{"formula": "non-crystalline SiO₂ with 4.1 surface OH groups per square nanometer", "case": "reaction O-H* + Hf(MeCp)2Me(OMe) → O-Hf(MeCp)2Me* + MeOH (Hf(MeCp)2Me(OMe) = methoxo(methyl)bis(methylcyclopentadienyl)hafnium) at a full inhibitor layer of (dimethylamino)trimethylsilane (bound by SiMe3(NMe2) + H* → SiC3H9* + C2H7N; 2.8 per nm²), less one molecule per cell,, 1.45 nm² cell, gas at 10 Pa", "xc": "transition-state theory on HSE06-D3(BJ)//r²SCAN+rVV10", "remark": "not checked against measurements; one patch of a glass that a learned potential made; the separated products may be too high; the slab has a lower form; with estimated vibrations", "Arrhenius activation energy for desorption of the gaseous product at 250 °C [eV]": 0.45, "log10 of the first-order rate constant for desorption of the gaseous product in s⁻¹ at 250 °C": 12.5}